Simulation summary

According to HSE06 hybrid DFT, a technetium substitutional on aluminum (Tc_Al) in wurtzite AlN (charge +1, spin 1/2, about Cs symmetry, nucleus: Al with 4 N at 1.89 to 1.91 Å, 3.22 Å from the atom with the most spin) has a quadrupole coupling eQVzz/h of ²⁷Al of -1.59 MHz, a field-gradient asymmetry η of 0.83, a net spin on the atom (in its Voronoi cell) of 0.005 electrons, a net s spin on the atom (in its PAW sphere) of 0.001 electrons, a net p spin on the atom (in its PAW sphere) of 0.003 electrons and a net d spin on the atom (in its PAW sphere) of 0.001 electrons.

According to HSE06 hybrid DFT, the vacancy-silicon pair (V_O–Si_Al) in θ-Al2O3 (charge 0, spin 1/2, on the Al site with 4 O at a mean 1.77 Å and the O site with 3 Al at a mean 1.79 Å, about C1 symmetry, nucleus: Al with 5 O at 1.87 to 2.04 Å, with the most spin) has a quadrupole coupling eQVzz/h of ²⁷Al of 3.48 MHz, a field-gradient asymmetry η of 0.67, a net spin on the atom (in its Voronoi cell) of 0.289 electrons, a net s spin on the atom (in its PAW sphere) of 0.057 electrons, a net p spin on the atom (in its PAW sphere) of 0.053 electrons and a net d spin on the atom (in its PAW sphere) of 0.012 electrons.